Computed values

- monoclinic Na2PdBr5 (sodium palladium bromide) [C2/c]: r2SCAN+rVV10 magnetic moment per atom 0.00 μB per atom
- cubic Cs2Sn2O3 (cesium tin oxide) [I213]: DFT (PBE) magnetic moment per atom 0.00 μB per atom